Computed values

Compound; Symmetry; System; Functional; Substitutional energy [eV]
Cu₂Ni₃La; P6/mmm; point defect Mn_Cu, 1 in 12; DFT-PBEsol; 0.55